hafnium oxide (P4<sub>2</sub>/nmc) (-3.6% biaxial strain in the (100) plane) was studied in GLLB-SC, where its average electron effective mass equals 0.91 m₀.

A 2D form of GeSnS<sub>2</sub>Se<sub>2</sub> (-2.4% uniaxial strain along a shortest lattice vector) was studied in r²SCAN, where its average electron effective mass equals 0.38 m₀.

Within PBEsol+U, Cu2InGaO4 (P-3m1) is found to have an average electron effective mass of 0.35 m₀.

A 2D form of ZnBi<sub>2</sub>Te<sub>4</sub> was studied in PBEsol, where its average electron effective mass equals 0.22 m₀.

MgCdZn<sub>2</sub>O<sub>4</sub> (Amm2) was studied in PBEsol, where its average electron effective mass equals 0.17 m₀.

Within PBEsol, Ba<sub>3</sub>ZrSn<sub>2</sub>O<sub>9</sub> (P4/mmm) is found to have an average electron effective mass of 0.25 m₀.

Within LDA, HfZrSnO6 (P3m1) is found to have an average electron effective mass of 0.67 m₀.

Within r²SCAN, wolframite-type scandium tantalate (-1.5% uniaxial strain along [001]) (remark: doubtful) is found to have an average electron effective mass of 1.65 m₀.

Ga3Al3As2Sb4 (Cm) (-1.6% biaxial strain in the (100) plane) was studied in PBEsol (remark: doubtful: the gap is so narrow that the bands may be inverted), where its average electron effective mass equals 0.12 m₀.

strontium aluminum niobate (P4/mmm) was studied in PBE (remark: doubtful), where its average electron effective mass equals 0.42 m₀.

Within r²SCAN, YScSi<sub>2</sub>O<sub>7</sub> (C2) (+1.2% biaxial strain in the (001) plane) is found to have an average electron effective mass of 1.98 m₀.

TiSn<sub>2</sub>S<sub>5</sub>Se (P3m1) was studied in PBE (remark: doubtful), where its average electron effective mass equals 1.00 m₀.

Within PBEsol, Ga<sub>2</sub>AlN<sub>3</sub> (Cm) (+3% uniaxial strain along [100], other dimensions held) is found to have an average electron effective mass of 0.20 m₀.

MgCdPb<sub>2</sub>O<sub>4</sub> (Pm) (+5.4% shear strain between [001] and [010]) was studied in PW91, where its average electron effective mass equals 0.60 m₀.

Within PBEsol, KFeSe<sub>2</sub> (C2/c) (+0.75% biaxial strain in the (001) plane) (remark: doubtful: the gap is so narrow that the bands may be inverted) is found to have an average electron effective mass of 2.20 m₀.

Within PBEsol, Li<sub>4</sub>SrSe<sub>2</sub>I<sub>2</sub> (P4/mmm) (+2% uniaxial strain along [110]) is found to have an average electron effective mass of 0.56 m₀.

Within PBE+D3(BJ), Zn₂AsBr (P2) (remark: doubtful) is found to have an average electron effective mass of 0.43 m₀.

BaAg<sub>2</sub>ZrTe<sub>4</sub> (Cmm2) (+1% uniaxial strain along [010]) was studied in PBE, where its average electron effective mass equals 0.52 m₀.

Within PBE, a 2D form of HfZrN<sub>2</sub>Br<sub>2</sub> (+6% uniaxial strain in its plane, at right angles to a shortest lattice vector) is found to have an average electron effective mass of 0.61 m₀.

sodium lanthanum titanate (P4/mmm) was studied in PBE (remark: doubtful), where its average electron effective mass equals 0.64 m₀.

HgZn<sub>3</sub>S<sub>4</sub> (P3m1) (+1.5% biaxial strain in the (0001) plane, other dimensions held) was studied in LDA, where its average electron effective mass equals 0.09 m₀.

Within PBEsol+D3(BJ), a 2D form of MoSTe (+2% uniaxial strain along a shortest lattice vector, other dimensions held) (remark: doubtful) is found to have an average electron effective mass of 0.64 m₀.

Within SCAN, Ge<sub>2</sub>STe (Pm) (+0.8% biaxial strain in the (100) plane) is found to have an average electron effective mass of 0.28 m₀.

ScAl3N4 (Cm) was studied in vdW-DF2 (remark: doubtful), where its average electron effective mass equals 1.10 m₀.